DFT (r2SCAN) run on amorphous InGaZnO4 (cooled at 3 K/ps), O atom (bonded to 3 In and 1 Zn; 3.69 Å from the defect) at interstitial H (charge -1; as H on metal; nearest metals Zn at 1.8 Å, In at 2.0 Å, Zn at 2.1 Å, Ga at 3.1 Å and Ga at 3.4 Å) (remark: such values missed their lab check; a learned potential made the glass; usually not the lowest form at this charge; includes a lasting rearrangement of the glass) finished: ¹⁷O QCC (C_Q) = 2.51 MHz, electric-field-gradient (EFG) asymmetry η = 0.72